r2SCAN ΔSCF on r2SCAN+rVV10 geometries run on clean Cu(111), Sn atom (bonded to 4 O, and to Cu of the surface) of intact adsorbed Sn(OMe)4, areal coverage of 1.14 per square nanometer (remark: not checked against measurements; partly dissociated, with a bond stretched by over 18%) finished: core-level Sn 3d5/2 binding-energy shift (relative to Sn bonded to 4 O in gaseous Sn(OMe)4, after adding the adsorbate-free surface's work function) = -2.51 eV, initial-state part of the Sn 3d5/2 shift (relative to Sn bonded to 4 O in gaseous Sn(OMe)4, after adding the adsorbate-free surface's work function) = 0.21 eV, final-state (screening) part of the Sn 3d5/2 shift (relative to Sn bonded to 4 O in gaseous Sn(OMe)4, after adding the adsorbate-free surface's work function) = -2.72 eV
r2SCAN ΔSCF on r2SCAN+rVV10 geometries run on hydroxylated SnO₂(110) surface of rutile carrying 4.7 terminal plus 4.7 bridging OH per nm², surface Sn atom (bonded to 5 O, and to O of the adsorbate; 2.0 Å below the adsorbate-free surface's top heavy atom) beside the adsorbed product of the step OH* + MeSO3H → O3SMe* + H2O, areal coverage of 0.78 per square nanometer (remark: its lab check passed, but had no case like this; the product may have lower forms) finished: tin 3d5/2 core-electron binding energy shift (ΔCEBE) from the same level in the substrate = 0.35 eV, Sn 3d5/2 XPS shift due to initial-state effects, measured from the substrate's own peak = 0.21 eV, final-state (screening) contribution to the Sn 3d5/2 binding energy shift from the substrate line = 0.14 eV